Relaxed structures from a DFT study of the reaction TaF* → Ta* + F* on Al-terminated Al3Ta(110) precovered with 9.3 C per nm²

They can include metastable forms and reference structures, such as a clean host or a free molecule. Learned potentials proposed many of the starting structures, and made any amorphous part.

A slab (Al66C13Ta18), relaxed in rev-vdW-DF2 with the first 48 atoms held:
97
Lattice="10.8783 0 0 -2.7196 12.8247 0 0 0 25" pbc="T T F"
Al 1.36 2.138 6
Al 4.079 2.138 6
Al 6.799 2.138 6
Al 9.518 2.138 6
Al -1.36 6.412 6
Al 1.36 6.412 6
Al 4.079 6.412 6
Al 6.799 6.412 6
Al -1.36 10.687 6
Al 1.36 10.687 6
Al 4.079 10.687 6
Al 6.799 10.687 6
Al 0 0 7.36
Ta 2.72 0 7.36
Al 5.439 0 7.36
Ta 8.159 0 7.36
Ta 0 4.275 7.36
Al 2.72 4.275 7.36
Ta 5.439 4.275 7.36
Al 8.159 4.275 7.36
Al 0 8.55 7.36
Ta 2.72 8.55 7.36
Al 5.439 8.55 7.36
Ta 8.159 8.55 7.36
Al 1.36 2.138 8.72
Al 4.079 2.138 8.72
Al 6.799 2.138 8.72
Al 9.518 2.138 8.72
Al -1.36 6.412 8.72
Al 1.36 6.412 8.72
Al 4.079 6.412 8.72
Al 6.799 6.412 8.72
Al -1.36 10.687 8.72
Al 1.36 10.687 8.72
Al 4.079 10.687 8.72
Al 6.799 10.687 8.72
Ta 0 0 10.079
Al 2.72 0 10.079
Ta 5.439 0 10.079
Al 8.159 0 10.079
Al 0 4.275 10.079
Ta 2.72 4.275 10.079
Al 5.439 4.275 10.079
Ta 8.159 4.275 10.079
Ta 0 8.55 10.079
Al 2.72 8.55 10.079
Ta 5.439 8.55 10.079
Al 8.159 8.55 10.079
Al 1.204 2.169 11.217
Al 4.066 2.207 11.226
Al 6.723 2.148 11.287
Al 9.451 2.065 11.303
Al 6.834 6.35 11.416
Al 1.423 6.362 11.392
Al 4.136 10.67 11.367
Al -1.291 6.326 11.497
Al 6.829 10.665 11.518
Al 4.174 6.386 11.559
Al 1.43 10.712 11.551
Al -1.389 10.74 11.659
Ta 2.561 0.484 12.728
Ta -0.105 4.02 12.741
Al 2.58 3.835 12.849
Al 8.097 3.784 12.793
Ta 8.269 8.314 12.827
Ta 2.703 8.372 12.79
Al 10.834 0.178 12.883
Ta 7.895 0.264 12.948
Ta 5.402 4.061 12.884
Al 5.234 0.634 13.072
Al 0.052 8.707 13.072
Al 5.455 8.874 13.112
C 1.21 2.187 13.299
C 5.244 10.864 13.293
C 6.636 2.164 13.418
C -1.202 11.788 13.53
C -1.026 6.991 13.637
C 4.245 7.244 13.668
C 1.625 10.069 13.686
Al 0.882 6.323 13.999
Al 3.361 11.091 13.954
C 6.945 4.927 14.222
C 9.455 0.54 14.276
C 6.971 8.282 14.266
C 3.846 3.854 14.433
Al 6.012 6.62 14.372
C 9.466 3.686 14.511
Al 8.826 5.582 14.518
C 3.835 0.689 14.597
Al -2.037 10.328 14.554
Al 0.532 11.519 14.66
Al 3.3 5.811 14.841
Al 6.533 11.451 14.806
Al -0.275 2.094 14.87
Al 2.41 2.186 15.038
Al 5.089 2.282 15.153
Al 7.496 3.145 15.164
